First-principles data

heavily doped Si (Fd-3m) with Ga substituting for 1.85% of the host atoms (9.2×10²⁰ cm⁻³), periodic array of neutral dopants, at the undoped r2SCAN lattice, no spin-orbit coupling
functional: TASK on r2SCAN geometries
remark: not checked against measurements
v_doped/v_undoped (band velocity at the Fermi surface, supercell folding corrected): 0.99
spectral weight retained by the unfolded band at E_F: 88 %
Ga-derived fraction of the band at the Fermi level E_F: 8.0 %
site-projected band weight at the Fermi surface (replaced atom, before doping): 1.9 %

InP:C (F-43m, N_C = 6.1×10²⁰ cm⁻³, 3.12% of P sites), periodic array of neutral dopants, at the undoped r2SCAN+rVV10 lattice, no spin-orbit coupling
functional: DFT (r2SCAN)
remark: not checked against measurements
v_doped/v_undoped (band velocity at the Fermi surface, supercell folding corrected): 0.97
spectral weight retained by the unfolded band at E_F: 98 %
C-derived fraction of the band at the Fermi level E_F: 2.7 %
site-projected band weight at the Fermi surface (replaced atom, before doping): 2.3 %

R3m-phase InGaZnO4 doped on the In site at Ti/(Ti + In) = 25 at.% (3.1×10²¹ Ti atoms/cm³), crystal with Ga and Zn in separate layers, periodic array of neutral dopants, at the undoped r2SCAN lattice, no spin-orbit coupling
functional: LAK on r2SCAN geometries
remark: not checked against measurements; dopant states pin the Fermi level, so the carrier count is an estimate
band velocity relative to the undoped band's (corrected for the array's band folding, conduction band, at the level that 0.5 electrons per dopant would reach): 0.91
spectral weight kept by the unfolded band (conduction band, at the level that 0.5 electrons per dopant would reach): 90 %
share of the band on Ti (conduction band, at the level that 0.5 electrons per dopant would reach): 4.5 %
share of the band on the replaced atom before doping (conduction band, at the level that 0.5 electrons per dopant would reach): 6.1 %

InGaZnO4 (R3m) with [F_O] = 7.7×10²⁰ cm⁻³ (1.56% of all O sites), crystal with Ga and Zn in separate layers, periodic array of neutral dopants, site beside 1 Ga and 3 Zn, at the undoped r2SCAN lattice, site symmetry 3m, no spin-orbit coupling
functional: DFT (r2SCAN)
remark: not checked against measurements; another form is close in energy, and other methods may prefer it
v_doped/v_undoped (band velocity at the Fermi surface, supercell folding corrected): 1
spectral weight retained by the unfolded band at E_F: 99 %
F-derived fraction of the band at the Fermi level E_F: 0.4 %
site-projected band weight at the Fermi surface (replaced atom, before doping): 0.7 %

SnO2:Ta (P42/mnm, 2.08% of Sn sites, [Ta] = 5.7×10²⁰ cm⁻³), periodic array of neutral dopants, at the undoped r2SCAN lattice, no spin-orbit coupling
functional: DFT (r2SCAN)
remark: not checked against measurements
v_doped/v_undoped (band velocity at the Fermi surface, supercell folding corrected): 0.98
spectral weight retained by the unfolded band at E_F: 98 %
Ta-derived fraction of the band at the Fermi level E_F: 0.3 %
site-projected band weight at the Fermi surface (replaced atom, before doping): 1.1 %

R3m-phase InGaZnO4 doped on the In site at Ta/(Ta + In) = 25 at.% (3.1×10²¹ Ta atoms/cm³), crystal with Ga and Zn in separate layers, periodic array of neutral dopants, at the undoped r2SCAN lattice, no spin-orbit coupling
functional: HSE06 on r2SCAN geometries
remark: not checked against measurements
v_doped/v_undoped (band velocity at the Fermi surface, supercell folding corrected): 0.86
spectral weight retained by the unfolded band at E_F: 80 %
Ta-derived fraction of the band at the Fermi level E_F: 11 %
site-projected band weight at the Fermi surface (replaced atom, before doping): 5.7 %

Ge (Fd-3m) with Sb on 1.56% of the Ge sites (6.8×10²⁰ cm⁻³), periodic array of neutral dopants, at the undoped r2SCAN lattice, no spin-orbit coupling, conduction band edge taken at L
functional: HSE06 on r2SCAN geometries
remark: not checked against measurements
v_doped/v_undoped (band velocity at the Fermi surface, supercell folding corrected): 1.01
spectral weight retained by the unfolded band at E_F: 98 %
Sb-derived fraction of the band at the Fermi level E_F: 3.3 %
site-projected band weight at the Fermi surface (replaced atom, before doping): 1.6 %

Si (Fd-3m) with B on 0.781% of the Si sites (3.9×10²⁰ cm⁻³), periodic array of neutral dopants, at the undoped r2SCAN lattice, no spin-orbit coupling
functional: HSE06 on r2SCAN geometries
remark: not checked against measurements
v_doped/v_undoped (band velocity at the Fermi surface, supercell folding corrected): 1
spectral weight retained by the unfolded band at E_F: 99 %
B-derived fraction of the band at the Fermi level E_F: 1.3 %
site-projected band weight at the Fermi surface (replaced atom, before doping): 0.8 %

InAs (F-43m) with Ge on 1.56% of the As sites (2.8×10²⁰ cm⁻³), periodic array of neutral dopants, at the undoped r2SCAN+rVV10 lattice, no spin-orbit coupling
functional: TASK on r2SCAN geometries
remark: not checked against measurements
v_doped/v_undoped (band velocity at the Fermi surface, supercell folding corrected): 0.94
spectral weight retained by the unfolded band at E_F: 84 %
Ge-derived fraction of the band at the Fermi level E_F: 6.7 %
site-projected band weight at the Fermi surface (replaced atom, before doping): 1.2 %

InGaZnO4 (R3m) with [Sb_In] = 7.7×10²⁰ cm⁻³ (6.25% of all In sites), crystal with Ga and Zn in separate layers, periodic array of neutral dopants, at the undoped r2SCAN lattice, no spin-orbit coupling
functional: TASK on r2SCAN geometries
remark: not checked against measurements
CB group velocity divided by that of the pristine host, corrected for supercell folding and taken at the level one electron per impurity atom would reach: 0.99
Bloch character of the unfolded conduction band at the filling level for one electron per dopant atom: 85 %
Sb-derived fraction of the conduction band (CB) at the nominal Fermi level for one electron per impurity: 2.3 %
host CB weight on the substitution site before doping (at E_F for one electron per dopant): 1.7 %

P-doped Si3Ge (P-4m2, 0.694% of Si sites substituted, 2.5×10²⁰ cm⁻³), ordered alloy, periodic array of neutral dopants, site beside 4 Si, at the undoped r2SCAN lattice, site symmetry -42m, no spin-orbit coupling
functional: TASK on r2SCAN geometries
remark: not checked against measurements; another form is close in energy, and other methods may prefer it
v_doped/v_undoped (band velocity at the Fermi surface, supercell folding corrected): 1
spectral weight retained by the unfolded band at E_F: 99 %
P-derived fraction of the band at the Fermi level E_F: 0.6 %
site-projected band weight at the Fermi surface (replaced atom, before doping): 0.2 %

heavily doped Si (Fd-3m) with Tl substituting for 1.56% of the host atoms (7.7×10²⁰ cm⁻³), periodic array of neutral dopants, at the undoped r2SCAN lattice, no spin-orbit coupling
functional: HSE06 on r2SCAN geometries
remark: not checked against measurements; the mass is rough, as the band is strongly mixed
v_doped/v_undoped (band velocity at the Fermi surface, supercell folding corrected): 0.97

Si3Ge (P-4m2) with Sb on 6.25% of the Ge sites (7.5×10²⁰ cm⁻³), ordered alloy, periodic array of neutral dopants, at the undoped r2SCAN lattice, no spin-orbit coupling
functional: LAK on r2SCAN geometries
remark: not checked against measurements
v_doped/v_undoped (band velocity at the Fermi surface, supercell folding corrected): 1
spectral weight retained by the unfolded band at E_F: 98 %
Sb-derived fraction of the band at the Fermi level E_F: 4.4 %
site-projected band weight at the Fermi surface (replaced atom, before doping): 1.6 %

SnO2:H (P42/mnm, 1.56% of O sites, [H] = 8.6×10²⁰ cm⁻³), periodic array of neutral dopants, at the undoped r2SCAN lattice, no spin-orbit coupling
functional: HSE06 on r2SCAN geometries
remark: not checked against measurements
v_doped/v_undoped (band velocity at the Fermi surface, supercell folding corrected): 0.87
spectral weight retained by the unfolded band at E_F: 87 %
H-derived fraction of the band at the Fermi level E_F: 0.6 %
site-projected band weight at the Fermi surface (replaced atom, before doping): 0.7 %

Zr-doped ZnO (P63mc, 2.08% of Zn sites substituted, 8.8×10²⁰ cm⁻³), periodic array of neutral dopants, at the undoped r2SCAN lattice, no spin-orbit coupling
functional: LAK on r2SCAN geometries
remark: not checked against measurements
v_doped/v_undoped (band velocity at the Fermi surface, supercell folding corrected): 0.98
spectral weight retained by the unfolded band at E_F: 97 %
Zr-derived fraction of the band at the Fermi level E_F: 0.9 %
site-projected band weight at the Fermi surface (replaced atom, before doping): 0.9 %

heavily doped Si (Fd-3m) with Sb substituting for 1.85% of the host atoms (9.2×10²⁰ cm⁻³), periodic array of neutral dopants, at the undoped r2SCAN lattice, no spin-orbit coupling
functional: TASK on r2SCAN geometries
remark: not checked against measurements
v_doped/v_undoped (band velocity at the Fermi surface, supercell folding corrected): 1
spectral weight retained by the unfolded band at E_F: 98 %
Sb-derived fraction of the band at the Fermi level E_F: 5.3 %
site-projected band weight at the Fermi surface (replaced atom, before doping): 1.9 %